Calculated properties

Calculations on the reaction Ru(dmbd)(CO)3* + O* → Ru(CO)3* + CH3C(CH2)C(CH2)(CH3)O* on Ru(0001) precovered with 7.5 O per nm² (1.59 nm² cell, dmbd: 2,3-dimethylbutadiene) with optB88-vdW//rev-vdW-DF2 (remark: the same calculation in rev-vdW-DF2 missed its lab check on clean surfaces' barriers; an adsorbed state may be short-lived; the barrier may be too high, as the path starts above the reactants' lowest state; only an estimate, as no saddle converged) yield an activation barrier with respect to the separately adsorbed reactants of 2.64 eV.

Calculations on AlH$_{3}$Cl_ads + MoO$_{2}$Cl_ads → MoHO$_{2}$Cl_ads + AlH$_{2}$Cl_ads over Mo(110) with RPBE//rev-vdW-DF2 (remark: a bond is so stretched that an adsorbate may be little more than its pieces; the barrier may be far too high, as the path may not begin at the reactant's lowest pose; the path may not begin at the reactant's pose; only an estimate, as no saddle converged) yield an activation barrier with respect to the separately adsorbed reactants of 0.93 eV.